Simulation summary

HSE06+D3(BJ) run on rhombohedral MgVI₄ [R3̄m, no. 166] finished: m_h* (harmonic average over directions) = 1.944 m_e, maximum atom-resolved spin moment = 2.820 Bohr magnetons
EAM (force field) run on tetragonal PtNiCu₂ [I4̄m2, no. 119] finished: lowest q = 0 optical phonon frequency ν_opt (minus sign if imaginary) = 143.9 cm^-1